Simulation summary

r²SCAN gives LiNb2O5 (space group P1) an atomic volume of 11.5 Å^3/atom. r²SCAN gives BiMnS2Cl (space group Pnma) a magnetic moment of 0.00 μ_B/atom. r²SCAN gives Cs12K3Au4 (space group Im-3m) a magnetic moment of 0.00 μ_B/atom. r²SCAN predicts that Mg5OS4 (space group I-4m2) has a maximum directional lattice thermal conductivity at 300 K from the Boltzmann transport equation with r2SCAN of 11.40 W/(m·K). r2SCAN+rVV10 gives L21 ScNi2Al(1 1 1) surface (no spin) a surface formation energy of 2.10 J m⁻². HSE predicts that Mn2Cr3O12 (space group P21/c) has a computed band gap of 2.35 eV. the Boltzmann equation for a metal (r2SCAN, scaled by Ziman's formula, with PBEsol's spin-orbit correction) gives NiHf2N2 (space group I4/mmm) a r2SCAN Ziman electron-phonon resistivity at 77 K, SOC-corrected where applicable of 2.11 μΩ cm. r2SCAN+U with the gap of HSE06, with independent particles gives Ti2VO4 (space group C2/m) an imaginary refractive index k of the film at 248 nm of 0.45 and a film refractive index at 248 nm of 2.25. HSE gives chalcopyrite MgSiP2 a computed smallest direct band-gap energy Eg,dir of 1.99 eV, a mass per unit volume of 2.28 g/cc and an E_compound − E_competing phases of -68 meV atom⁻¹. Measurements on it find a band gap of 2.03 eV (chalcopyrite, 298 K, pseudodirect, E perpendicular to c, photoconductivity) and a density of 2.29 g/cm³ (chalcopyrite, from lattice constants). r²SCAN gives orthorhombic Y3Ge5 a mass per unit volume of 6.08 g/cc, an E_compound − E_competing phases of 0 meV atom⁻¹, an E_coh of 4.75 eV atom⁻¹ and a total DOS at the Fermi energy of 0.353 per eV per atom. ensemble Monte Carlo (on r2SCAN's valleys corrected by HSE06) predicts that monoclinic double perovskite Sr2CaMoO6 (remark: with couplings borrowed from higher states) has a (v_peak − vd(2E_peak))/v_peak for electrons of 6 %, an electron vd,max of 0.81 10⁷ cm/s, a field required for 90% of maximum electron velocity of 650 kV/cm, an electron drift mobility in the field direction from Monte Carlo simulation of 39 cm2/V·s, an average carrier energy for electrons under a 300 kV/cm applied field of 0.068 eV and an electron ⟨v⟩ over the first 50 nm travelled at F = 300 kV/cm of 0.573 10⁷ cm/s. r²SCAN predicts that NiGaSn (space group F-43m) has a magnetic moment of 0.00 μ_B/atom. r²SCAN gives AgRhS2 (space group P21/m) an atomic volume of 19.3 Å^3/atom. rev-vdW-DF2 gives Sr3Ir (space group Pnma) a magnetic moment of 0.00 μ_B/atom. r²SCAN predicts that YPt7Sb2 (space group I4/mmm) has an atomic volume of 18.5 Å^3/atom. r²SCAN predicts that HoNi3Be2 (space group P6/mmm) has a shear modulus of 85 GPa and an elastic modulus of 215 GPa. r²SCAN gives CaTm2Te4 (space group P2/m) a mass per unit volume of 6.21 g/cc and an E_compound − E_competing phases of 9 meV atom⁻¹. As measured, CaTm2Te4 (rhombohedral) has a density of 6.27 g/cm³. r²SCAN gives Sc6GeS3 (space group P21/m) a magnetic moment of 0.00 μ_B/atom. r2SCAN+U gives Ga2V4O11 (space group P-1) (remark: the magnetic order is undecided) a maximum atomic magnetic moment μ_max of 0.83 Bohr magnetons, a spontaneous magnetization of 0.27 T and an energy gain of the FM state over the most stable alternative spin configuration of 0.0 meV per magnetic atom. Boltzmann equation in PET-MAD, on a structure that the potential relaxed and DFT didn't gives ZnO (space group P63mc) (temperature: 300, grain: 20) an average lattice thermal conductivity at 300 K from the Boltzmann transport equation with a machine-learned potential of 53.75 W/(m·K), a phonon thermal conductivity in the direction of highest conductivity at 300 K from Boltzmann transport calculations with an ML potential of 62.43 W/(m·K), a lowest principal lattice thermal conductivity (LTC) at 300 K from a phonon BTE calculation with a machine learning potential (MLP) of 49.41 W/(m·K), a highest-to-lowest directional ratio of lattice thermal conductivity κl at 300 K obtained by solving the BTE with a machine learning potential (MLP) of 1.26, an average isotopically pure lattice thermal conductivity at 300 K (BTE, machine-learning potential) of 60.30 W/(m·K) and an average fractional linewidth Γ/ω at T = 300 K from the phonon BTE with an ML potential of 0.70 %. Measurements on ZnO (wurtzite, P63mc) find a thermal conductivity of 60 W/(m K) (300 K). r²SCAN predicts that Zr8O3N2 (space group C2/m) has a formation energy from the elements of -1.85 eV atom⁻¹. r2SCAN+rVV10 predicts that ZnHPO4·H2O(1 -1 0) surface (space group P1) (remark: may be polar) has a surface formation energy of 0.79 J m⁻². r²SCAN gives ZnIn2S4 (space group R3m) a r2SCAN high-frequency relative permittivity of 6.87. Experiment gives ZnIn2S4 (layered) an electronic permittivity of 6 (in the basal plane, 300 K, infrared). r2SCAN+rVV10 gives InGeTe3 (space group P-31m) a formation energy from the elements of -0.27 eV atom⁻¹.